Simulation summary

Task: estimate the r2SCAN+U result for NiSn(BO3)2 (space group R-3).
Answer: principal component of the electric field gradient at the nickel site -0.49 ×10²¹ V/m², Ni quadrupolar asymmetry parameter ηQ 0.00, absolute value of eQV_zz/h at the nickel nucleus 1.92 MHz, highest pure quadrupole resonance frequency of nickel 0.958 MHz, principal component of the electric field gradient at the tin site -2.72 ×10²¹ V/m² and Sn quadrupolar asymmetry parameter ηQ 0.00

Q: What does r²SCAN give for Mg8PtGa2 (space group C2/m)?
A: The principal component of the electric field gradient at the gallium site is 3.02 ×10²¹ V/m², the Ga quadrupolar asymmetry parameter ηQ is 0.69, the absolute value of eQV_zz/h at the gallium nucleus is 12.5 MHz and the highest pure quadrupole resonance frequency of gallium is 6.72 MHz.

Task: estimate the r²SCAN result for CaAgAuAl2 (space group Imm2).
Answer: principal component of the electric field gradient at the calcium site 2.03 ×10²¹ V/m², Ca quadrupolar asymmetry parameter ηQ 0.09, absolute value of eQV_zz/h at the calcium nucleus 2.00 MHz, highest pure quadrupole resonance frequency of calcium 0.428 MHz, principal component of the electric field gradient at the silver site 3.80 ×10²¹ V/m² and Ag quadrupolar asymmetry parameter ηQ 0.28

Task: estimate the r²SCAN result for Co2NiGa3 (space group P-3m1).
Answer: principal component of the electric field gradient at the nickel site -1.11 ×10²¹ V/m², Ni quadrupolar asymmetry parameter ηQ 0.09, absolute value of eQV_zz/h at the nickel nucleus 4.34 MHz and highest pure quadrupole resonance frequency of nickel 2.17 MHz

Task: estimate the r2SCAN+rVV10 result for CsRbB2Cl8 (space group P-3).
Answer: principal component of the electric field gradient at the cesium site 5.35 ×10²¹ V/m², Cs quadrupolar asymmetry parameter ηQ 0.00, absolute value of eQV_zz/h at the cesium nucleus 0.444 MHz, highest pure quadrupole resonance frequency of cesium 0.095 MHz, principal component of the electric field gradient at the rubidium site -0.71 ×10²¹ V/m² and Rb quadrupolar asymmetry parameter ηQ 0.00

Q: What does r²SCAN give for YZrZn4 (space group Pmmm)?
A: The principal component of the electric field gradient at the yttrium site is -3.07 ×10²¹ V/m², the Y quadrupolar asymmetry parameter ηQ is 0.08, the principal component of the electric field gradient at the zirconium site is -9.98 ×10²¹ V/m², the Zr quadrupolar asymmetry parameter ηQ is 0.01, the absolute value of eQV_zz/h at the zirconium nucleus is 42.5 MHz and the highest pure quadrupole resonance frequency of zirconium is 12.7 MHz.

Task: estimate the r2SCAN+rVV10 result for Tl2(SeH)I (space group P2_1/m).
Answer: principal component of the electric field gradient at the iodine site 8.00 ×10²¹ V/m², I quadrupolar asymmetry parameter ηQ 0.56, absolute value of eQV_zz/h at the iodine nucleus 133 MHz and highest pure quadrupole resonance frequency of iodine 37.9 MHz

Q: What does r²SCAN give for Ni2W(CN)8 (space group I4/mcm)?
A: The principal component of the electric field gradient at the nickel site is -19.4 ×10²¹ V/m², the Ni quadrupolar asymmetry parameter ηQ is 0.00, the absolute value of eQV_zz/h at the nickel nucleus is 75.9 MHz, the highest pure quadrupole resonance frequency of nickel is 38.0 MHz, the principal component of the electric field gradient at the tungsten site is -20.7 ×10²¹ V/m² and the W quadrupolar asymmetry parameter ηQ is 0.00.

Q: What does r2SCAN+rVV10 give for YScSb2 (space group R-3m)?
A: The principal component of the electric field gradient at the yttrium site is 0.29 ×10²¹ V/m², the Y quadrupolar asymmetry parameter ηQ is 0.00, the principal component of the electric field gradient at the scandium site is -0.05 ×10²¹ V/m², the Sc quadrupolar asymmetry parameter ηQ is 0.00, the absolute value of eQV_zz/h at the scandium nucleus is 0.263 MHz and the highest pure quadrupole resonance frequency of scandium is 0.056 MHz.

Q: What does r2SCAN+U give for Li4GeV2SiO10 (space group P-4m2)?
A: The principal component of the electric field gradient at the lithium site is 0.29 ×10²¹ V/m², the Li quadrupolar asymmetry parameter ηQ is 0.03, the absolute value of eQV_zz/h at the lithium nucleus is 0.280 MHz, the highest pure quadrupole resonance frequency of lithium is 0.140 MHz, the principal component of the electric field gradient at the germanium site is -0.42 ×10²¹ V/m² and the Ge quadrupolar asymmetry parameter ηQ is 0.01.

Task: estimate the r²SCAN result for Pu3GeC (space group P6_3/mmc).
Answer: principal component of the electric field gradient at the germanium site 4.86 ×10²¹ V/m², Ge quadrupolar asymmetry parameter ηQ 0.00, absolute value of eQV_zz/h at the germanium nucleus 23.0 MHz, highest pure quadrupole resonance frequency of germanium 3.84 MHz and principal component of the electric field gradient at the carbon site 0.02 ×10²¹ V/m²

Task: estimate the r²SCAN result for HfZrNi4Ga2 (space group P-6m2).
Answer: principal component of the electric field gradient at the hafnium site -14.5 ×10²¹ V/m², Hf quadrupolar asymmetry parameter ηQ 0.00, absolute value of eQV_zz/h at the hafnium nucleus 1178 MHz, highest pure quadrupole resonance frequency of hafnium 252 MHz, principal component of the electric field gradient at the zirconium site -5.55 ×10²¹ V/m² and Zr quadrupolar asymmetry parameter ηQ 0.00